First-principles data

r2SCAN run on trigonal O6Ru2Sr in P-31m, osmium substituting for ruthenium, substituted fraction x = 1/6 (remark: doubtful) finished: largest spin moment on one atom = 1.575 μB
PBEsol run on tetragonal ClF5KRe in I4mm finished: largest spin moment on one atom = 1.476 μB
PBEsol run on NiCN2 in Cmcm finished: largest spin moment on one atom = 1.060 μB
r²SCAN+D3(BJ)-ATM run on monoclinic HfO4V(010) slab in P2/c, d_slab = 5.1 Å finished: largest spin moment on one atom = 0.781 μB
WC run on NiAg2Cu4 in R3m, (11-20) surface, 4.0 Å film finished: largest spin moment on one atom = 0.676 μB
PBEsol+SOC run on TaNbVO6 in Cm finished: largest spin moment on one atom = 2.544 μB, largest orbital moment on one atom, in size = 0.063 μB
LDA run on orthorhombic Cl4Os in Cmmm finished: largest spin moment on one atom = 1.185 μB
PBEsol+SOC run on tetragonal FGdS in P4/nmm (remark: doubtful) finished: largest spin moment on one atom = 6.744 μB, largest orbital moment on one atom, in size = 0.026 μB
HSE06 run on NaLiY2F8 in Cmcm, neutral Li interstitial, 24-atom cell finished: largest spin moment on one atom = 0.082 μB
HISS run on tetragonal BaCrS2 in P4/nmm finished: largest spin moment on one atom = 3.459 μB
PBEsol+U+D3(BJ) run on trigonal CuF6NaSr in P312 finished: largest spin moment on one atom = 1.128 μB
r2SCAN run on cubic Br6Cs2NaTi in Fm-3m finished: largest spin moment on one atom = 0.936 μB